Calculations on an O vacancy with 2 La substituting for 2 neighboring Hf near the a-HfO2/a-InGaZnO4 interface (5.7 angstroms inside the HfO2 (amorphous) from interface 1) with HSE06 hybrid DFT (remark: one site in one model; a lower structure may be missing; a hybrid's energy for a metal is a doubtful reference; not checked against measurements) yield a passivation reaction energy (negative if exothermic) exchanging atoms with double hcp La and hcp Hf (Fermi level at mid-gap of amorphous InGaZnO4) of 3.35 eV.